* aqueous cleavage of the Al-N bond of [Al(OH)3-NH2]⁻ (a cluster model of AlN in an alkali) by acid hydrolysis with H3O⁺, 3 further explicit waters, etchant at 1 mol/L, hydrolysis: LC-ωPBE-D3(BJ)/SMD//B3LYP-D4 (remark: this method missed its lab check; includes the metal's uptake of water; the metal may hold too few waters) reactant-complex free energy at 25 °C, referenced to the free reactants -104.7 kJ mol⁻¹, ΔG(separated reactants → TS) at 25 °C for Al–N rupture -73.6 kJ mol⁻¹, free energy of the product complex with respect to the isolated reactants at 25 °C -119.4 kJ mol⁻¹
* OH⁻ attack on cluster-modeled low-k organosilicate (Si(OH)3-CH3) in water with Si-C bond rupture, 3 further explicit waters, etchant at 1 mol/L, associative path: DLPNO-CCSD(T)/CBS//B3LYP-D4 plus ωB97M-V/SMD solvation (remark: this method missed its lab check) reactant-complex free energy at 25 °C, referenced to the free reactants 0.6 kJ mol⁻¹, Gibbs free energy of the first transition state (Si-O bond formation) relative to the separated reactants at 25 °C 54.2 kJ mol⁻¹, Gibbs free energy of the intermediate (adduct) relative to the separated reactants at 25 °C 36.8 kJ mol⁻¹, ΔG of TS2 vs. separated reactants (Si–C cleavage + H transfer, 25 °C) 124.9 kJ mol⁻¹, free energy of the product complex with respect to the isolated reactants at 25 °C -102.3 kJ mol⁻¹
* aqueous silicon nitride etch step in which water breaks the Si-N bond of the model cluster Si(NH2)3-N(SiH3)2 with the help of ethylene diamine, 3 further explicit waters, etchant at 1 mol/L, associative path: ωB97M-V/SMD//B3LYP-D4 (remark: this method missed its lab check) reactant-complex free energy at 25 °C, referenced to the free reactants 17.4 kJ mol⁻¹, free energy of TS1 (Si–O formation with H transfer) relative to the isolated reactants at 25 °C 69.5 kJ mol⁻¹, free-energy difference at 25 °C (first intermediate, an adduct, minus separated reactants) 59.6 kJ mol⁻¹, Gibbs energy ΔG of transition state 2 (transfer of hydrogen) relative to the infinitely separated reactants at 25 °C 68.0 kJ mol⁻¹, ΔG of the second intermediate vs. separated reactants (adduct, 25 °C) 2.9 kJ mol⁻¹, ΔG(separated reactants → Si-N cleavage TS3) at 25 °C 79.2 kJ mol⁻¹
* oxidation of the Ge–Si bond in the SiGe cluster model Ge(SiH3)3-SiH3 by H2O2 in aqueous solution, 3 further explicit waters, etchant at 1 mol/L, one-step oxidation: ωB97M-V/SMD//B3LYP-D4 (remark: this method missed its lab check) reactant-complex free energy at 25 °C, referenced to the free reactants 27.5 kJ mol⁻¹, Gibbs energy of the transition state relative to the separated reactants (Ge-O forms, Si-O forms, Ge-Si breaks, O-O breaks and 3 H transfers, 25 °C) 122.3 kJ/mol, free energy of the product complex with respect to the isolated reactants at 25 °C -378.8 kJ mol⁻¹
* Hf-N scission by HF at an oxidized Hf nitride surface (aqueous, cluster model Hf(OH)3-NH2), 3 further explicit waters, etchant at 1 mol/L, a path on which the metal first binds the new group: LC-ωPBE-D3(BJ)/SMD//B3LYP-D4 (remark: this method missed its lab check; includes the metal's uptake of water; the metal may hold too few waters) reactant-complex free energy at 25 °C, referenced to the free reactants -138.0 kJ mol⁻¹, Gibbs free energy of the first transition state (Hf-F bond formation) relative to the separated reactants at 25 °C -94.7 kJ mol⁻¹, free energy at 25 °C of the intermediate with the bond unbroken and a new non-aqua ligand on the metal centre, relative to the isolated reactants -175.6 kJ mol⁻¹, Gibbs free energy change ΔG on going from the separated reactants to the second TS (Hf–N scission) at 25 °C -114.8 kJ mol⁻¹, free energy of the product complex with respect to the isolated reactants at 25 °C -167.2 kJ mol⁻¹
* Sc–N bond cleavage in Sc(OH)2(H2O)-NHSc(OH)2(H2O) (a cluster model of ScN) by OH⁻ in aqueous solution, 3 further explicit waters, etchant at 1 mol/L, hydrolysis: r2SCAN-D4/SMD//B3LYP-D4 (remark: this method missed its lab check; includes the metal's uptake of water; the metal may hold too few waters; forms with a further bridge, which can be much lower, were left out) reactant-complex free energy at 25 °C, referenced to the free reactants -77.0 kJ mol⁻¹, Gibbs energy of the transition state relative to the separated reactants (Sc-N breaks and H transfer, 25 °C) -43.1 kJ/mol, free energy of the product complex with respect to the isolated reactants at 25 °C -115.9 kJ mol⁻¹
* aqueous cleavage of the Si-O bond of SiF2-O in the ring SiF2O(SiH2O)4 (a cluster model of SiO2) by HF, 3 further explicit waters, etchant at 1 mol/L, associative path: r2SCAN-D4/SMD//B3LYP-D4 (remark: this method missed its lab check) reactant-complex free energy at 25 °C, referenced to the free reactants 19.4 kJ mol⁻¹, free energy of TS1 (Si–F formation with H transfer) relative to the isolated reactants at 25 °C 32.2 kJ mol⁻¹, Gibbs free energy of the intermediate (adduct) relative to the separated reactants at 25 °C 12.3 kJ mol⁻¹, Gibbs energy of the Si–O cleavage/H-transfer transition state TS2 at 25 °C relative to the reactants at infinite separation 42.2 kJ mol⁻¹, free energy of the product complex with respect to the isolated reactants at 25 °C 20.1 kJ mol⁻¹
* aqueous cleavage of the Si-O bond of Si(OCH3)2(CH2OC(O)(C(CH3)(=CH2)))-OCH3 by OH⁻, 3 further explicit waters, etchant at 1 mol/L, associative path: ωB97M-V/C-PCM//B3LYP-D4 (remark: this method missed its lab check) reactant-complex free energy at 25 °C, referenced to the free reactants 35.5 kJ mol⁻¹, Gibbs free energy of the first transition state (Si-O bond formation) relative to the separated reactants at 25 °C 56.0 kJ mol⁻¹, Gibbs free energy of the intermediate (adduct) relative to the separated reactants at 25 °C 8.9 kJ mol⁻¹, Gibbs free energy ΔG at 25 °C of the second transition state, involving cleavage of the Si–O bond and 2 hydrogen transfers, referenced to infinitely separated reactants 33.9 kJ mol⁻¹, free energy of the product complex with respect to the isolated reactants at 25 °C -16.6 kJ mol⁻¹